Computed values

| Crystal | Symmetry | Case | Theory | Remark | Surface formation energy [J/m^2] |
|---|---|---|---|---|---|
| Zr2N2Se | P63/mmc | (10-11) surface, 12.2 Å film | PBEsol | - | 1.80 |
| YIrSn | Pnma | (001) surface, 15.9 Å film | PBEsol | - | 1.51 |
| dihafnium sulfide | P6₃/mmc, hexagonal | (112̄0) facet, d_slab = 5.0 Å | HSE06 | doubtful: it includes the strain energy of another functional's geometry | 2.00 |
| ordered CdS₀.₄Se₀.₆ | C2, monoclinic | (100) facet, d_slab = 18.9 Å | HSE06 | - | 0.68 |
| Ba₆Au₂Al | Fmmm, orthorhombic | (100) facet, d_slab = 11.4 Å | r2SCAN+SOC | doubtful: it includes the strain energy of another functional's geometry | 0.40 |
| Ti₃GeC | Cmcm, orthorhombic | (110) facet, d_slab = 9.1 Å | r²SCAN | - | 2.58 |
| CoAg | P3m1 | (11-20) surface, 5.4 Å film | HSE06 | doubtful: it includes the strain energy of another functional's geometry | 1.19 |
| MnFe | P6̄m2, hexagonal | (112̄0) facet, d_slab = 4.9 Å | PBEsol | doubtful | 3.52 |